Task: estimate the SevenNet-l3i5+D3(BJ) (machine-learned potential) result for KAlTe2 (potassium aluminum telluride) (space group P4_2/m).
Answer: heat of formation -0.70 eV atom⁻¹

Q: What does HSE give for NaLi2AgI4 (space group Ama2)?
A: The heat of formation is -1.19 eV atom⁻¹.

Q: What does GGA-PBEsol give for intermetallic Co2RuAl4 (space group R3m)?
A: The heat of formation is -0.14 eV atom⁻¹.

Q: What does LDA give for carbon dioxide (space group P4_2/mnm) (initial structure: P41212)?
A: The heat of formation is -1.37 eV atom⁻¹.

Task: estimate the MACE-MPA-0 (machine-learned potential) result for intermetallic V3Co2 (space group C2/c).
Answer: heat of formation -0.04 eV atom⁻¹

Task: estimate the rev-vdW-DF2 result for Hf3Ti3S2Se10 (space group Cm).
Answer: heat of formation -1.29 eV atom⁻¹

Q: What does MACE-MPA-0 (machine-learned potential) give for BaSb (space group P63/mmc)?
A: The heat of formation is -0.99 eV atom⁻¹.

Q: What does GGA-PBEsol give for Ge2OF2 (space group P42/nmc)?
A: The heat of formation is -1.67 eV atom⁻¹.

Task: estimate the r²SCAN result for MnCoB2 (manganese cobalt boride) (space group Pmc2_1) (remark: doubtful: it includes the strain energy of another functional's geometry).
Answer: heat of formation -0.32 eV atom⁻¹

Q: What does PET-OMAD-S (machine-learned potential) give for Zn4Ag3 (space group I4/mmm) (remark: doubtful: it relaxed to a cell whose proportions differ from the given one's by over 8%)?
A: The heat of formation is -0.07 eV atom⁻¹.

Q: What does SevenNet-l3i5 (machine-learned potential) give for calcium ruthenium trioxide (space group P6_3/mmc)?
A: The heat of formation is -1.67 eV atom⁻¹.

Q: What does PET-OMAD-S (machine-learned potential) give for Mo4Se3 (molybdenum selenide) (space group R-3m)?
A: The heat of formation is 0.05 eV atom⁻¹.

Task: estimate the PET-OMAD-S+D3(BJ) (machine-learned potential) result for Li2SnI4 (space group P1) (P1 order with 62% unlike pairs).
Answer: heat of formation -1.20 eV atom⁻¹

Q: What does PBEsol+D3(BJ) give for KGaSnS4 (potassium gallium tin sulfide) (space group I-4)?
A: The heat of formation is -0.88 eV atom⁻¹.

Q: What does SevenNet-0 (machine-learned potential) give for Cr3S4 (chromium sulfide) (space group R-3)?
A: The heat of formation is -0.69 eV atom⁻¹.
In the lab, Cr3S4 (brezinaite, C2/m) shows a formation enthalpy of -599.2 kJ/mol (298.15 K).

Q: What does HSE give for intermetallic Ti2WAl (space group P4/mmm)?
A: The heat of formation is -0.31 eV atom⁻¹.